First-principles data

At the r2SCAN+rVV10 with HSE06 band edges level, Ni(001) on LaAlO3(10−14) (rhombohedral perovskite structure) shows an electron barrier of 1.72 eV.

According to HSE06 with r2SCAN's spin-orbit shift, CaFI on HfSeS has a calculated lower sheet's gap of 1.41 eV and a calculated upper sheet's gap of 5.25 eV.

At the r2SCAN+rVV10 level, HoMg (111)/AlF3 (0001) (remark: this method failed a lab check: work of separation) shows a work of separation of 1.75 J/m².

According to DFT (r2SCAN), Ca2Ga2Se2S3 (P-3m1) has a formation energy of -1.37 eV/atom.

At the r2SCAN+rVV10 level, Ag2BaGeS4 (110)/In4Sn3O12 (001) shows a work of separation of 1.49 J/m², a shortest distance across of 2.21 Å and an interface dipole of -0.823 eV.

At the r2SCAN+rVV10 with HSE06 band edges level, Fm-3m ZrO2(111) on P63mc GaN(10-10) shows a valence offset (film less substrate) of -1.65 eV and a conduction offset (film less substrate) of 0.142 eV. Measurements on the interface of GaN with ZrO2 find a valence band offset of 1 eV (GaN's edge is the higher, film, ZrO2 by atomic layer deposition, XPS) and a conduction band offset of 1.2 eV (ZrO2's edge is the higher, film, ZrO2 by atomic layer deposition, XPS).

At the r2SCAN+rVV10 with HSE06 band edges level, Ag (100)/CaH2 (001), coincidence cell 3 (remark: this method failed a lab check: a barrier's change between two metals on one substrate) shows an electron barrier of 1.61 eV and a hole barrier of 2.52 eV.

At the r2SCAN+rVV10 level, GaP (111)B/cubic C (111) shows a shortest distance across of 1.86 Å.

At the r2SCAN+rVV10 with HSE06 band edges level, Pbam Ca2SnO4(010) on Fd-3m C(111) shows a valence offset (film less substrate) of -0.862 eV and a conduction offset (film less substrate) of -1.69 eV.

According to r2SCAN+rVV10 with HSE06 band edges, P-42m AgIn5Se8(001) on Pca21 PtGeSe(010) has a valence offset (film less substrate) of -0.594 eV and a conduction offset (film less substrate) of -0.310 eV.

According to r2SCAN+rVV10, P41212 Ti5Si4(001) on P4/nmm LaOF(001) has a shortest distance across of 1.95 Å and an interface dipole of 0.288 eV.

According to r2SCAN+rVV10, CaF2 (111)/GaSe (0001) (P6_3/mmc), coincidence cell 2 has a work of separation of 0.205 J/m², a shortest distance across of 3.09 Å and an interface dipole of 0.154 eV.

According to r2SCAN+rVV10 with HSE06 band edges, the Cs2PtCl6 (100)/monoclinic BiVO4 (010) heterointerface has a valence offset (film less substrate) of 1.22 eV and a conduction offset (film less substrate) of 1.24 eV.

According to r2SCAN+rVV10, LaFeO3 (100)/cubic ZnS (110) has a work of separation of 1.21 J/m², a shortest distance across of 2.01 Å and an interface dipole of -1.24 eV.

According to r2SCAN+rVV10 with HSE06 band edges, BaMoO3 (111)/MgPdF6 (0001) (remark: this method failed a lab check: a barrier's change between two metals on one substrate) has an electron barrier of 0.595 eV and a hole barrier of 3.64 eV.

At the r2SCAN+rVV10 with HSE06 band edges level, the c-BN (110)/cubic ZrO2 (110) heterointerface shows a valence offset (film less substrate) of 1.35 eV and a conduction offset (film less substrate) of 2.15 eV.